Computed values

At the r2SCAN+rVV10, against HSE06's band edges level, H at an interstitial site in orthorhombic WMoS4 [Pnma, no. 62] shows a donor energy level below the bottom of the conduction band of 0.61 eV, an acceptor transition level relative to the valence band maximum of 1.17 eV, a trap depth of the deepest defect level, relative to the nearest band edge of 0.61 eV and a defect formation energy of interstitial hydrogen in the +1 charge state for EF at the top of the valence band of 1.41 eV.
According to r2SCAN, SmTa26BC26 [P-3m1] has a shear modulus G of 223 GPa and an elastic modulus of 544 GPa.
At the the study of doping limits (r2SCAN, against HSE06's band edges) level, AgSc3S4Cl2 [P1] shows an n-type pinning energy below the CBM of 1.16 eV.
According to r2SCAN, hexagonal Zr36IrAl17C18 [P-6m2, no. 187] (remark: the magnetic order is undecided) has a largest local moment of 0.06 Bohr magnetons, a saturation magnetization of 0.01 T and an absolute spin polarisation at the Fermi level of 3 %.